interstitial molecular O<sub>2</sub> in amorphous InGaZnO<sub>4</sub> quenched at 3 K/ps, charge -2, as a peroxide ion, with O bonded to In at 2.19 Å, In at 2.22 Å, and O bonded to Zn at 2.10 Å, Zn at 2.19 Å, In at 2.27 Å by r2SCAN meta-GGA (remark: a learned potential made the glass) -> d(O–O) 1.482 Å, harmonic frequency of the defect's highest localized mode with the host clamped 857 cm^-1, mean QTAIM charge of those O atoms -0.70 e
an interstitial O2 molecule in amorphous In-Ga-Zn oxide (In:Ga:Zn = 4:1:1), charge 0, as a triplet O2 molecule, with O bonded to no metal, and O bonded to In at 2.48 Å by r2SCAN meta-GGA (remark: a learned potential made the glass) -> d(O–O) 1.217 Å, harmonic frequency of the defect's highest localized mode with the host clamped 1472 cm^-1, mean QTAIM charge of those O atoms -0.09 e
interstitial O in amorphous In-Zn oxide (In:Zn = 2:1), charge 0, as a peroxide ion, with O bonded to In at 2.18 Å, In at 2.28 Å, In at 2.38 Å, In at 2.59 Å, and O bonded to In at 2.23 Å, In at 2.33 Å, In at 2.49 Å by r2SCAN meta-GGA (remark: a learned potential made the glass) -> d(O–O) 1.539 Å, harmonic frequency of the defect's highest localized mode with the host clamped 801 cm^-1, mean QTAIM charge of those O atoms -0.75 e
interstitial O in amorphous In-Zn oxide (In:Zn = 1:3), charge 0, as a peroxide ion, with O bonded to Zn at 1.98 Å, In at 2.18 Å, and O bonded to Zn at 1.94 Å, Zn at 2.08 Å, In at 2.27 Å by r2SCAN meta-GGA (remark: a learned potential made the glass) -> d(O–O) 1.475 Å, harmonic frequency of the defect's highest localized mode with the host clamped 871 cm^-1, mean QTAIM charge of those O atoms -0.71 e
an interstitial O2 molecule in amorphous In-Ga oxide (In:Ga = 2:1), charge -2, as a peroxide ion, with O bonded to Ga at 1.90 Å, In at 2.32 Å, and O bonded to Ga at 1.87 Å, In at 2.33 Å by r2SCAN meta-GGA (remark: a learned potential made the glass) -> d(O–O) 1.462 Å, harmonic frequency of the defect's highest localized mode with the host clamped 897 cm^-1, mean QTAIM charge of those O atoms -0.71 e
interstitial O in non-crystalline Ga-Zn oxide of metal ratio Ga:Zn = 1:5, charge 0, as a peroxide ion, with O bonded to Zn at 2.03 Å, Zn at 2.04 Å, Zn at 2.06 Å, and O bonded to Zn at 1.93 Å, Zn at 2.10 Å by r2SCAN meta-GGA (remark: a learned potential made the glass) -> d(O–O) 1.494 Å, harmonic frequency of the defect's highest localized mode with the host clamped 833 cm^-1, mean QTAIM charge of those O atoms -0.70 e
interstitial O in amorphous In-Zn oxide (In:Zn = 1:1), charge 0, as a peroxide ion, with O bonded to Zn at 1.97 Å, In at 2.33 Å, In at 2.40 Å, and O bonded to In at 2.17 Å, Zn at 2.35 Å, In at 2.38 Å by r2SCAN meta-GGA (remark: a learned potential made the glass) -> d(O–O) 1.500 Å, harmonic frequency of the defect's highest localized mode with the host clamped 845 cm^-1, mean QTAIM charge of those O atoms -0.72 e
amorphous In-Zn-O (In:Zn = 1:2) containing one interstitial O<sub>2</sub> molecule, charge -2, as a peroxide ion, with O bonded to Zn at 2.01 Å, Zn at 2.03 Å, Zn at 2.14 Å, and O bonded to Zn at 1.99 Å, Zn at 2.21 Å, In at 2.21 Å by r2SCAN meta-GGA (remark: a learned potential made the glass) -> d(O–O) 1.459 Å, harmonic frequency of the defect's highest localized mode with the host clamped 917 cm^-1, mean QTAIM charge of those O atoms -0.70 e
O-O dimer formed by self-trapped holes (peroxide, defect charge +2) in an amorphous oxide with cation ratio In:Ga:Zn = 10:1:1, charge +2, as a peroxide ion, with O bonded to In at 2.17 Å, In at 2.25 Å, and O bonded to In at 2.27 Å, In at 2.36 Å, In at 2.38 Å by r2SCAN meta-GGA (remark: a learned potential made the glass) -> d(O–O) 1.478 Å, harmonic frequency of the defect's highest localized mode with the host clamped 878 cm^-1, mean QTAIM charge of those O atoms -0.71 e
peroxide state of self-trapped holes (charge +2) in amorphous In-Ga oxide with cation ratio In:Ga = 3:1, charge +2, as a peroxide ion, with O bonded to In at 2.26 Å, and O bonded to Ga at 1.89 Å, In at 2.12 Å by r2SCAN meta-GGA (remark: a learned potential made the glass) -> d(O–O) 1.488 Å, harmonic frequency of the defect's highest localized mode with the host clamped 858 cm^-1, mean QTAIM charge of those O atoms -0.71 e
an interstitial O2 molecule in amorphous In-Ga oxide (In:Ga = 1:1), charge -2, as a peroxide ion, with O bonded to Ga at 2.15 Å, Ga at 2.34 Å, In at 2.45 Å, and O bonded to Ga at 2.08 Å, In at 2.16 Å by r2SCAN meta-GGA (remark: a learned potential made the glass) -> d(O–O) 1.463 Å, harmonic frequency of the defect's highest localized mode with the host clamped 896 cm^-1, mean QTAIM charge of those O atoms -0.71 e
molecular O<sub>2</sub> interstitial defect in a-In<sub>2</sub>O<sub>3</sub>, charge -2, as a peroxide ion, with O bonded to In at 2.11 Å, In at 2.18 Å, In at 2.29 Å, and O bonded to In at 2.18 Å by r2SCAN meta-GGA (remark: a learned potential made the glass; in a larger cell the conduction band may take its electrons) -> d(O–O) 1.468 Å, harmonic frequency of the defect's highest localized mode with the host clamped 888 cm^-1, mean QTAIM charge of those O atoms -0.71 e